With hybrid DFT (HSE06), we obtain for tetragonal AgCl [P4_2/mnm] a calculated electronic band gap of 2.62 eV. Experiment gives AgCl (Fm-3m) a band gap of 3.2 eV (298 K).

With optB86b-vdW, we obtain for the (010) surface of Cd2HgSe2Te [Imm2] (11.1 Å film) a calculated electronic band gap of 0.68 eV.

Calculations on a rhombohedral Cr7Mo6(10-11) slab [R-3m] (12.3 Å film) with hybrid DFT (HSE06) yield a calculated electronic band gap of 0.00 eV.

Calculations on BaSrScTiO6 [F-43m] with hybrid DFT (HSE06) yield a calculated electronic band gap of 0.00 eV.

Calculations on triclinic PbAlCa4Ba2 [P-1] with DFT (PBEsol) yield a calculated electronic band gap of 0.00 eV.

With HSEsol, we obtain for a hexagonal GaPd2Ba(10-10) slab [P6_3/mmc] (7.6 Å film) a calculated electronic band gap of 0.00 eV.

Calculations on a thin (110)-oriented layer of Zn2CuTa (about 8 Å thick, with Ni for the outermost Cu) with WC yield a calculated electronic band gap of 0.00 eV.

Calculations on the (100) surface of Sc3FeC4 [Immm] (5.0 Å film) with HISS yield a calculated electronic band gap of 0.00 eV. As measured, bulk Sc3FeC4 (Immm) has a band gap of 0 eV (a metal, no gap).

Calculations on the (0001) surface of Li2ZnSi [P63/mmc] (12.2 Å film) with DFT (r2SCAN) yield a calculated electronic band gap of 0.00 eV.

With hybrid DFT (HSE06), we obtain for the (010) surface of HfIrAl2 [Cmcm] (4.8 Å film) a calculated electronic band gap of 0.00 eV.

With DFT (PBEsol), we obtain for a trigonal Na6OTe2(10-10) slab [P-3m1] (17.6 Å film) a calculated electronic band gap of 1.20 eV.

Calculations on monoclinic Zn3HgS3Se [Cm] with DFT (r2SCAN) yield a calculated electronic band gap of 0.65 eV.

With hybrid DFT (HSE06), we obtain for a rhombohedral In4Ag2PdBa(10-10) slab [R-3m] (4.0 Å film) a calculated electronic band gap of 0.00 eV.

With PBEsol+DMFT, we obtain for rhombohedral Co4RhIr3 [R3m] a calculated electronic band gap of 0.00 eV.

Calculations on a tetragonal AuLaO(101) slab [P4/nmm] (10.6 Å film) with MS-PBEl yield a calculated electronic band gap of 0.82 eV.

With hybrid DFT (HSE06), we obtain for monoclinic Tl2LaAcTeSe3 [Pm] a calculated electronic band gap of 2.25 eV.